rVV10 predicts that AlIn6P5As2 (R3m) ((0001) biaxial strain, ε = +3%) (remark: doubtful: the gap is so narrow that the bands may be crossed or inverted) has a calculated E_gap of 0.02 eV. B3PW91 gives the tin lead sulfide Sn3PbS4 (Pm-3m) (in the unit cell of Sn3PbSe4) a calculated E_gap of 0.00 eV. HSEsol gives In4Al2N5P (P3m1) (on the lattice of Ga4Al2N5P) a calculated E_gap of 0.00 eV. PBE gives W3CrC2N2 (Fmm2) ((001) biaxial strain, ε = +1.2%) a calculated E_gap of 0.00 eV.